Computed values

According to rVV10, TaW₅As₆ in Amm2 (remark: doubtful: it includes the strain energy of another functional's geometry) has a mixing enthalpy with respect to Cmcm WAs and Cmcm TaAs of 11.12 meV per atom.